First-principles data

Task: estimate the r²SCAN result for hexagonal La7Rh3 in #186.
Answer: states at the Fermi level per eV per atom of its element (La 5d) 1.10, states at the Fermi level per eV per atom of its element (La 4f) 0.094 and states at the Fermi level per eV per atom of its element (Rh 4d) 0.24

Q: What does r²SCAN give for orthorhombic Ag2Al3HfNiZr2 in #38?
A: The states at the Fermi level per eV per atom of its element (Hf 5d) is 0.76, the states at the Fermi level per eV per atom of its element (Zr 4d) is 0.82, the states at the Fermi level per eV per atom of its element (Ni 3d) is 0.20, the states at the Fermi level per eV per atom of its element (Ag 4d) is 0.099 and the states at the Fermi level per eV per atom of its element (Al 3p) is 0.21.

Q: What does r2SCAN+rVV10 give for monoclinic As3La6SSe2 in #12?
A: The states at the Fermi level per eV per atom of its element (La 5d) is 0.58, the states at the Fermi level per eV per atom of its element (La 4f) is 0.11, the states at the Fermi level per eV per atom of its element (As 4s) is 0.001, the states at the Fermi level per eV per atom of its element (As 4p) is 0.072, the states at the Fermi level per eV per atom of its element (Se 4p) is 0.059 and the states at the Fermi level per eV per atom of its element (S 3p) is 0.051.

Q: What does r²SCAN give for rhombohedral In2P2Yb in #166?
A: The states at the Fermi level per eV per atom of its element (Yb 5d) is 0.010, the states at the Fermi level per eV per atom of its element (Yb 4f) is 0.18, the states at the Fermi level per eV per atom of its element (In 5s) is 0.025, the states at the Fermi level per eV per atom of its element (In 5p) is 0.003 and the states at the Fermi level per eV per atom of its element (P 3p) is 0.024.

Q: What does r²SCAN give for Ba4CaSn3O12 in Im-3m?
A: The states at the Fermi level per eV per atom of its element (Ba 5d) is 0.043, the states at the Fermi level per eV per atom of its element (Ca 3d) is 0.019, the states at the Fermi level per eV per atom of its element (Sn 5s) is 0.001, the states at the Fermi level per eV per atom of its element (Sn 5p) is 0.009 and the states at the Fermi level per eV per atom of its element (O 2p) is 0.79.

Q: What does r²SCAN give for monoclinic Cu2SiSr2 in #15?
A: The states at the Fermi level per eV per atom of its element (Sr 4d) is 0.28, the states at the Fermi level per eV per atom of its element (Cu 3d) is 0.047 and the states at the Fermi level per eV per atom of its element (Si 3p) is 0.16.

Q: What does r²SCAN give for Y5Pd2In in I4/mcm?
A: The states at the Fermi level per eV per atom of its element (Y 4d) is 1.15, the states at the Fermi level per eV per atom of its element (Pd 4d) is 0.13, the states at the Fermi level per eV per atom of its element (In 5s) is 0.022 and the states at the Fermi level per eV per atom of its element (In 5p) is 0.58.

Task: estimate the r2SCAN+rVV10 result for monoclinic AsBi2SbY4 in #10.
Answer: states at the Fermi level per eV per atom of its element (As 4p) 0.060

Task: estimate the r²SCAN result for tetragonal IrNi2Zn4 in #139.
Answer: states at the Fermi level per eV per atom of its element (Ni 3d) 0.51, states at the Fermi level per eV per atom of its element (Ir 5d) 0.23 and states at the Fermi level per eV per atom of its element (Zn 3d) 0.011

Q: What does r²SCAN give for CuZnAl in Pnma?
A: The states at the Fermi level per eV per atom of its element (Cu 3d) is 0.070, the states at the Fermi level per eV per atom of its element (Zn 3d) is 0.011 and the states at the Fermi level per eV per atom of its element (Al 3p) is 0.48.

Task: estimate the r²SCAN result for cubic Co2FeW in #225.
Answer: states at the Fermi level per eV per atom of its element (W 5d) 0.59, states at the Fermi level per eV per atom of its element (Fe 3d) 1.00 and states at the Fermi level per eV per atom of its element (Co 3d) 0.28

Task: estimate the r2SCAN+U result for Cu3Ni4NbO12 in Im-3.
Answer: states at the Fermi level per eV per atom of its element (Cu 3d) 0.090, states at the Fermi level per eV per atom of its element (Ni 3d) 0.25, states at the Fermi level per eV per atom of its element (Nb 4d) 0.030 and states at the Fermi level per eV per atom of its element (O 2p) 0.21

Task: estimate the r²SCAN result for tetragonal AsLa2P3Pt4 in #115.
Answer: states at the Fermi level per eV per atom of its element (La 5d) 0.21, states at the Fermi level per eV per atom of its element (La 4f) 0.061, states at the Fermi level per eV per atom of its element (Pt 5d) 0.21, states at the Fermi level per eV per atom of its element (As 4s) 0.017, states at the Fermi level per eV per atom of its element (As 4p) 0.16 and states at the Fermi level per eV per atom of its element (P 3p) 0.22

Task: estimate the r²SCAN result for tetragonal In5Mg2 in #139.
Answer: states at the Fermi level per eV per atom of its element (In 5s) 0.060 and states at the Fermi level per eV per atom of its element (In 5p) 0.29

Task: estimate the r²SCAN result for orthorhombic FeNi9Y2 in #65.
Answer: states at the Fermi level per eV per atom of its element (Y 4d) 0.31, states at the Fermi level per eV per atom of its element (Fe 3d) 0.56 and states at the Fermi level per eV per atom of its element (Ni 3d) 0.63

Task: estimate the r²SCAN result for tetragonal Ir3Ni5 in #123.
Answer: states at the Fermi level per eV per atom of its element (Ni 3d) 1.35 and states at the Fermi level per eV per atom of its element (Ir 5d) 0.79